Simulation summary

Compound	Symmetry	Case	Method	Result
GaO (gallium monoxide)	#71	+3% biaxial strain in the (001) plane	PBEsol	total energy per atom referenced to zero strain 15.85 meV atom⁻¹; ⟨σ_∥⟩ (tension positive) 6.648 GPa
rhombohedral lanthanum gallate	#167	+2.4% biaxial strain in the (0001) plane	WC	total energy per atom referenced to zero strain 15.06 meV atom⁻¹; ⟨σ_∥⟩ (tension positive) 8.256 GPa
Al2ZnW	#119	-2% biaxial strain in the (001) plane	HSE06	total energy per atom referenced to zero strain 14.76 meV atom⁻¹; ⟨σ_∥⟩ (tension positive) -8.452 GPa
Zn3Mg2S5	#160	+2.25% shear strain between [1-100] and [11-20]	PBEsol	total energy per atom referenced to zero strain 0.863 meV atom⁻¹; stress in shear 0.599 GPa
TaBa2RbO5	#71	+1.6% biaxial strain in the (010) plane, other dimensions held	r2SCAN+D3(BJ)	total energy per atom referenced to zero strain 6.813 meV atom⁻¹; ⟨σ_∥⟩ (tension positive) 3.721 GPa
Al2In2P3Sb	#160	+1% biaxial strain in the (11-20) plane	r2SCAN	total energy per atom referenced to zero strain 2.203 meV atom⁻¹; ⟨σ_∥⟩ (tension positive) 1.387 GPa
Si7C	#115	-2.4% biaxial strain in the (110) plane, other dimensions held	HSE06	total energy per atom referenced to zero strain 17.83 meV atom⁻¹; ⟨σ_∥⟩ (tension positive) -7.171 GPa
Ti2ZrHfS8	#156	-2% uniaxial strain along [11-20]	r2SCAN+D3(BJ)	total energy per atom referenced to zero strain 3.854 meV atom⁻¹; uniaxial stress (+ tensile, − compressive) -3.008 GPa
AcKSe2	R-3m	-3% biaxial strain in the (0001) plane	optB88-vdW	total energy per atom referenced to zero strain 13.93 meV atom⁻¹; ⟨σ_∥⟩ (tension positive) -2.213 GPa
Zn3CaSeTe3	#160	+1.6% biaxial strain in the (0001) plane	MACE-MPA-0 (machine-learned potential)	total energy per atom referenced to zero strain 3.501 meV atom⁻¹; ⟨σ_∥⟩ (tension positive) 1.086 GPa
wurtzite cadmium selenide	#186	+2.25% shear strain between [1-100] and [0001]	r2SCAN	total energy per atom referenced to zero strain 0.587 meV atom⁻¹; stress in shear 0.289 GPa
Tl3La3S3TeSe2	#8	+1.8% shear strain between [100] and [010]	r2SCAN	total energy per atom referenced to zero strain 0.751 meV atom⁻¹; stress in shear 0.418 GPa
Zn3MgSe2Te2	#156	-1.2% biaxial strain in the (0001) plane	r2SCAN	total energy per atom referenced to zero strain 2.447 meV atom⁻¹; ⟨σ_∥⟩ (tension positive) -1.246 GPa
CdAs2 (cadmium diarsenide)	#98	+0.8% uniaxial strain along [001]	LDA	total energy per atom referenced to zero strain 0.287 meV atom⁻¹; uniaxial stress (+ tensile, − compressive) 0.514 GPa
YMg5	#65	+1.2% shear strain between [001] and [100]	MEAM (force field)	total energy per atom referenced to zero strain 0.270 meV atom⁻¹; stress in shear 0.298 GPa
Ni2YbSi2	#139	+1.5% biaxial strain in the (100) plane, other dimensions held	MACE-MPA-0 (machine-learned potential)	total energy per atom referenced to zero strain 5.303 meV atom⁻¹; ⟨σ_∥⟩ (tension positive) 3.619 GPa